Simulation summary

gas-phase oxidative addition Mo(CH2CHCH2)Cp(CO) + HI → MoH(CH2CHCH2)CpI(CO) / ωB97X-D3(BJ) / net charge on the Mo atom in reactant 1 by Hirshfeld partitioning: 0.43 e / length of the reacting I–H bond in the second reactant: 1.61 Å / second-reactant Mayer bond order for the I–H bond that undergoes reaction: 0.99 / Hirshfeld atomic charge q(I) in the second reactant: -0.06 e
the gas-phase reaction MoO2Br2 + Si(CH3)(OSiH3)3 → MoO(OSi(OSiH3)3)(CH3)Br2, second reactant: a molecular model of a methyl; surface modeled: a low-k organosilicate / ωB97X-D3(BJ) / net charge on the Mo atom in reactant 1 by Hirshfeld partitioning: 0.83 e / length of the reacting Si–C bond in the second reactant: 1.84 Å / second-reactant Mayer bond order for the Si–C bond that undergoes reaction: 1.22 / reaction-site Si charge in the second reactant from Hirshfeld population analysis: 0.57 e